Computed values

compound, space group, system, theory, remark, surface energy [J/m2], observed
BaSrF2I2(010) surface, #11, film 4.6 angstroms in thickness, SevenNet-0 (machine-learned potential), -, 0.2, -
ThPt2Si2 (thorium platinum silicide), #129, "(100) face, film 8.5 angstroms in thickness", SevenNet-l3i5 (machine-learned potential), -, 1.2, -
CsCl-type RbI, Pm-3m, "(110) surface, 18.5 Å film", DFT (PBE), doubtful: it includes the strain energy of another functional's geometry, 0.1, -
wurtzite ZnSe(10-10) surface, #186, film 14.0 angstroms in thickness, DFT (PBE), -, 0.3, "ZnSe (F-43m): surface energy = 0.6 J/m² ((110) face, fracture energy, fracture experiments)"
trigonal Te(0001) surface, -, film 7.9 angstroms in thickness, DFT (PBE), -, 0.5, -
Ag-Ga-Sn compound Ag2GaSn, #187, "(11-20) face, film 6.5 angstroms in thickness", PET-OMAD-S (machine-learned potential), -, 0.5, -
L12 Au3Ag, Pm-3m, "(111) surface, 4.7 Å film", DFT (PBEsol), -, 1.0, -
NiTeSe(11-20) surface, #156, film 9.3 angstroms in thickness, PET-OMat-S (machine-learned potential), -, 0.6, -
pyrite-type RhTe2(001) surface, -, film 12.9 angstroms in thickness, MACE-MPA-0 (machine-learned potential), -, 0.5, -
TaAs2 (tantalum arsenide), #12, "(100) face, film 12.2 angstroms in thickness", DFT (PBEsol), -, 1.7, -
Ti-Pd-Zn compound TiPd2Zn, #123, "(110) face, film 6.8 angstroms in thickness", DFT (PBEsol), -, 1.4, -
TiTaRu2, P4/mmm, "(110) surface, 6.5 Å film", PET-MAD-S 1.6 (machine-learned potential), -, 2.5, -
CuPt-ordered Ga0.5Al0.5As(11-20) surface, -, film 8.0 angstroms in thickness, PET-MAD-S 1.6 (machine-learned potential), -, 0.8, -
PbMgSSe(11-20) surface, #160, film 4.0 angstroms in thickness, DFT (PBEsol), -, 0.3, -
beta-SrSi2(100) surface, #141, film 4.4 angstroms in thickness, optB88-vdW, -, 0.9, -
ScCu2AlO4 (scandium copper aluminum oxide), #164, "(11-20) face, film 6.0 angstroms in thickness", rigid-ion Morse (force field), -, 1.0, -
alpha-GeTe(11-20) surface, #160, film 4.2 angstroms in thickness, RPBE, -, 0.1, -
fcc ScH2(110) surface, -, film 10.0 angstroms in thickness, r2SCAN+rVV10, doubtful: it includes the strain energy of another functional's geometry, 1.5, -
WIrO4, P-421m, "(100) surface, 6.9 Å film", DFT (PBE), -, 1.2, -
face-centered cubic Ag(111) surface, -, film 12.0 angstroms in thickness, MEAM (force field), -, 0.8, Ag (Fm-3m): mean surface energy = 1.12 J/m² (at the melting point)
HP3-SiS2(110) surface, -, film 9.5 angstroms in thickness, PBE+D3(BJ), doubtful: it includes the strain energy of another functional's geometry, 0.8, -
lautite (CuAsS), -, "(001) face, film 8.1 angstroms in thickness", rSCAN, doubtful: it includes the strain energy of another functional's geometry, 1.1, -
ordered Cd0.5Hg0.5S(11-20) surface, #156, film 8.3 angstroms in thickness, DFT (PBEsol), -, 0.3, -
Ru-Cu-Al compound RuCuAl4, #97, "(100) face, film 8.9 angstroms in thickness", PET-MAD-S 1.6 (machine-learned potential), -, 2.0, -